| Compound | Method | Remark | Result |
|---|---|---|---|
| CH2CH + O → CH2C + OH reaction with all species adsorbed on Ru(10-11) | harmonic transition-state theory on RPBE//rev-vdW-DF2 | - | log₁₀(k1/s⁻¹), forward step, per site with θ = 1 for each adsorbed reactant, T = 200 °C 2.6; log₁₀(k1/s⁻¹), forward step, per site with θ = 1 for each adsorbed reactant, T = 300 °C 4.5; log₁₀(k1/s⁻¹), forward step, per site with θ = 1 for each adsorbed reactant, T = 400 °C 5.9; log10 of the reverse rate constant in s⁻¹ at 300 °C, per site at unit coverages 4.7 |
| SiFCH3(a) → SiCH3(a) + F(a) on the Mo(110) facet | harmonic transition-state theory on optB88-vdW//rev-vdW-DF2 | the same calculation in rev-vdW-DF2 missed its lab check on barriers | log10 of the forward rate coefficient in s⁻¹ at 200 °C 11.4; log10 of the forward rate coefficient in s⁻¹ at 300 °C 11.6; log10 of the forward rate coefficient in s⁻¹ at 400 °C 11.9; log10 of the reverse rate constant in s⁻¹ at 300 °C, per site at unit coverages 6.1 |